First-principles data

O guest atom in an interstitial hole of the asymmetric 86° (8 -9 1 5)/(4 -3 -1 -15) grain boundary of A3 (hcp) Ru, ML-potential energy ranking 27 of 143 (1 = lowest energy), solute loading 0.97 atoms per nm² by RPBE (remark: not checked against measurements) → segregation energy from its most stable site in bulk Ru (negative if bound) -1.64 eV